* Pt(111), with a quarter layer of O in fcc hollows (2×2), surface Pt atom (bonded to O and 9 Pt, and to C of the adsorbate; 0.9 Å below the adsorbate-free surface's top heavy atom) beside the adsorbed product of the step Ru(dmbd)(CO)3 → C9H9O3Ru* + H* (Ru(dmbd)(CO)3 dissociates at a C-H bond of one of the diene's methyls; dmbd = 2,3-dimethylbutadiene), coverage 0.94 per nm²: PBEsol ΔSCF on r2SCAN+rVV10 geometries (remark: its lab check passed, but had no case like this; the program warned about the relaxation's electronic state; the product may have lower forms) core-level Pt 4f7/2 binding energy (from the Fermi level, calibrated to one measured line) 71.73 eV, core-level Pt 4f7/2 binding-energy shift (relative to the substrate's own line) 0.67 eV